First-principles data

When H at an interstitial site in amorphous In-Mg-Zn oxide (In:Mg:Zn = 3:1:2 at. ratio) (site mean) is calculated with HSE06 (remark: a learned potential made the glass; not checked against measurements; the RPA puts such levels lower in energy), the (+1/-1) transition level below the conduction band minimum (only hydride configurations counted for charge -1) is -1.01 eV. We ran PBEsol ΔSCF on r2SCAN geometries on a Ti atom (bonded to 3 O at 1.92 to 2.19 Å and 3 N at 2.12 to 2.25 Å; bonded to the added O; 0.4 Å outside the electrode's outer plane) at O on N's site (0.3 Å into the electrode from the electrode's outer plane) in a stack of monoclinic HfO2(010) slab contacted on both sides by TiN(001), with a surplus of 7.5 O atoms nm⁻² (remark: atoms' shifts narrowly missed their lab check; one small model of the interface) and found that its XPS binding-energy shift of Ti 2p from the same atom's defect-free value is 0.18 eV, its initial-state term of ΔEB(Ti 2p) relative to the same atom in the defect-free model is 0.31 eV and its final-state term of ΔEB(Ti 2p) relative to the same atom in the defect-free model is -0.13 eV. We ran PBEsol on migration of the Ga_Au–V_Au pair in gold (Au) in No. 225 (path: the lowest for long-range travel) (remark: a rival form or path lies close; this method missed its lab check) and found that its migration barrier at a hydrostatic volumetric strain of -1.5% is 0.501 eV, its migration barrier at a hydrostatic volumetric strain of +1.5% is 0.432 eV, its minimum hopping barrier among orientations at ε_biaxial = -2% in the (111) plane is 0.433 eV, its minimum hopping barrier among orientations at ε_biaxial = +2% in the (111) plane is 0.411 eV, its lowest migration barrier over all orientations with uniaxial stress along [100] giving -1% strain is 0.453 eV and its lowest migration barrier over all orientations with uniaxial stress along [100] giving +1% strain is 0.428 eV. We ran transition-state theory on PBEsol with r2SCAN+rVV10's prefactor on a single Ti atom adsorbed on the Cu(100) surface at a biaxial tensile strain of 3% (remark: not checked against measurements) and found that its adatom hop rate per path along the easy diffusion direction at 25 °C is 650 s⁻¹, its adatom hop rate per path along the easy diffusion direction at 100 °C is 58000 s⁻¹, its adatom hop rate per path along the easy diffusion direction at 250 °C is 9.8e+06 s⁻¹ and its adatom hop rate per path along the easy diffusion direction at 400 °C is 1.7e+08 s⁻¹. When an O atom (bonded to 1 Ga and 2 Zn; 3.79 Å from the defect) at an O vacancy holding two H (charge +2; as one H on metal and a hydroxyl; the missing O was bonded to 2 Ga and 2 Zn; nearest metals Ga at 1.7 Å, Ga at 2.3 Å, Zn at 2.4 Å, Zn at 2.5 Å and Ga at 3.5 Å) in amorphous Ga-Zn oxide (Ga:Zn = 2:1) is calculated with r2SCAN (remark: not checked against measurements; a learned potential made the glass; without the cell's charged background, about 0.2 eV higher per unit of positive charge; with the core hole its sign may differ), the initial-state O 1s core-level binding energy shift relative to the O average in the defect-free film is -0.09 eV and the initial-state O 1s core-level binding energy shift relative to the same atom in the defect-free structure is 0.36 eV. When Al on Sc's site in cubic Sc2O3 in Ia-3 (on the Sc site with 6 O neighbours at a mean 2.12 Å, net spin 0 μB at charge 0 and 1 μB at charge -1) is calculated with r2SCAN (remark: one charge would lose its carrier to a band; this method missed its lab check), the (0/-) level relative to the valence band maximum is 4.69 eV and the (0/-) level's depth below the conduction band minimum is -0.25 eV. We ran LC-ωPBE-D3(BJ)/SMD//B3LYP-D4 on the aqueous cleavage of the Si-Si bond of Si(OH)3-Si(SiH3)2GeH3 (a cluster model of SiGe) by water (3 further explicit waters, in pure water, associative path) (remark: this method missed its lab check; the change with temperature is unreliable) and found that its log10 of the Eyring rate constant per bond (s⁻¹) in pure water at 80 °C is -1.2 and its log10 of the Eyring rate constant per bond (s⁻¹) in pure water at 160 °C is 0.0. We ran PBEsol on anatase-phase TiO2 with 1 Ti replaced by Dy and 1 O replaced by F in a cell of 16 formula units (stress-free Pm cell, most stable ordering found, in the frame of the ideal anatase cell with a ≤ b) (remark: not checked against measurements; functionals give different space groups; the cell is polar, so this may be a frozen ferroelectric's response; includes local shifts around the defects) and found that its formal-charge ionic polarization is 2.3 μC/cm2. We ran rev-vdW-DF2 on the reaction W(CH3C(CH2)(CH3)N)((CH3)3CN)(N(CH3)2)2* → W((CH3)3CN)(N(CH3)2)2* + CH3C(CH2)(CH3)N* on W(110) (remark: this method missed its lab check; the barrier may be far too high, as the top wasn't joined to the reactant; no saddle, as the path falls straight to the products) and found that its maximum energy along the proposed reaction path, relative to the adsorbed reactant is 0.70 eV. When Pt(CH2CHCH2)(ad) + O(ad) → Pt(ad) + CH2CH(CH2)O(ad) on Pt(111) is calculated with RPBE//rev-vdW-DF2 (remark: this method puts whole depositions too far uphill), the ΔrE for separately adsorbed species is 0.72 eV. We ran r2SCAN+rVV10 on a 5-atom Fe cluster on the β-Si3N4(10-10) surface with NH2 and NH groups at 4.5 and 4.5 per nm², respectively (most favorable stacked or standing-up configuration) and found that its smallest Fe-Fe separation within the cluster is 2.33 Å, its shortest bond length to surface N is 2.11 Å, its cluster charge by Bader (QTAIM) partitioning is 0.12 e, its Σm_Hirshfeld over the cluster atoms (spin only) is 15.7 μB and its cluster/support interaction energy with the isolated cluster kept at its adsorbed geometry (positive for attraction) is 3.07 eV. When MeCpH adsorbed on Al-terminated D023-ZrAl3(110) (MeCpH: 1-methylcyclopentadiene) is calculated with r2SCAN+rVV10//rev-vdW-DF2 (remark: the same calculation in rev-vdW-DF2 missed its lab check), the adsorption energy, with more negative values meaning stronger binding is -1.16 eV and the formation energy with CH4(g) and H2(g) as reference states is 6.15 eV. We ran r2SCAN+rVV10//rev-vdW-DF2 on SiHI2 adsorbate on Co/Si-terminated CoSi(100) with a preadsorbed iPr-dad density of 0.6 nm⁻² (1.56 nm² cell, iPr-dad: 1,4-diisopropyl-1,4-diazabutadiene) (remark: the same calculation in rev-vdW-DF2 missed its lab check on clean surfaces; an adsorbed state may be short-lived; the slab's lower magnetic state isn't used) and found that its formation energy referenced to gas-phase HI, SiH4 and H2 is -4.09 eV. When the gas-phase oxygen transfer WCp2 + N2O → WOCp2 + N2 is calculated with ωB97X-D3(BJ) (remark: spin-contaminated), the entropy of activation at 298 K and 1 bar (singlet pathway, from separated reactants) is -149.8 J/(mol K) and the ΔZPVE from the separated reactants to the singlet TS is 1.4 kJ mol⁻¹. When vacancy-mediated calcium diffusion in Ru2Al3 in No. 139 (replacing aluminum, with an aluminum-site vacancy as its partner) is calculated with PBEsol on r2SCAN geometries (remark: not checked against measurements), the impurity–vacancy binding energy (positive if attractive) is 0.62 eV. When the reaction Ru(EtCp)(dmpd)* → Ru(dmpd)* + (EtCp)* on Ru(0001) precovered with 7.5 CO per nm² (1.59 nm² cell, dmpd: 2,4-dimethylpentadienyl) is calculated with RPBE//rev-vdW-DF2 (remark: a lower path may have been missed; the saddle is mainly another motion than the bond's breaking; the reactant is unbound in this method, so this means little), the forward barrier Ea,fwd, referenced to the adsorbed reactant is 0.58 eV.